Simulation summary

ωB97M-V//ωB97X-D3(BJ) run on gaseous MoCpH(CO)3, name: tricarbonyl(cyclopentadienyl)hydridomolybdenum finished: Mo 4d share of the orbital emptied by vertical ionization = 64 %, O 2p share of the orbital emptied by vertical ionization = 18 %, C 2p share of the orbital emptied by vertical ionization = 14 %, root-mean-square radius of the orbital emptied by vertical ionization = 1.8 Å
ωB97M-V//ωB97X-D3(BJ) run on gaseous MoF5, name: molybdenum pentafluoride finished: Mo 4d share of the orbital emptied by vertical ionization = 62 %, F 2p share of the orbital emptied by vertical ionization = 32 %, share of the orbital emptied by vertical ionization that lies outside the free atoms' occupied shells = 6 %, root-mean-square radius of the orbital emptied by vertical ionization = 1.3 Å
ωB97M-V//ωB97X-D3(BJ) run on gaseous Mo(acac)2, name: bis(acetylacetonato)molybdenum finished: Mo 4d share of the orbital emptied by vertical ionization = 77 %, O 2p share of the orbital emptied by vertical ionization = 14 %, root-mean-square radius of the orbital emptied by vertical ionization = 1.4 Å
ωB97M-V//ωB97X-D3(BJ) run on gaseous MoO2(OiPr), name: isopropoxodioxomolybdenum finished: Mo 4d share of the orbital emptied by vertical ionization = 56 %, O 2p share of the orbital emptied by vertical ionization = 20 %, Mo 5s share of the orbital emptied by vertical ionization = 19 %, share of the orbital emptied by vertical ionization that lies outside the free atoms' occupied shells = 6 %, root-mean-square radius of the orbital emptied by vertical ionization = 1.4 Å
ωB97M-V//ωB97X-D3(BJ) run on gaseous MoSCl2, name: dichlorosulfidomolybdenum finished: Mo 4d share of the orbital emptied by vertical ionization = 69 %, Cl 3p share of the orbital emptied by vertical ionization = 28 %, root-mean-square radius of the orbital emptied by vertical ionization = 1.6 Å